Computed values

molybdenum-doped α-Ga$_2$O$_3$ (R-3c), 6.25% Ga-site substitution, 2.6×10²¹ cm⁻³, periodic charge-neutral doping, pristine r2SCAN lattice constants, SOC not included by DFT-r2SCAN (remark: not checked against measurements) => Mo contribution to the conduction band minimum 1.1 %, minority-spin CBM minus majority-spin CBM 0.050 eV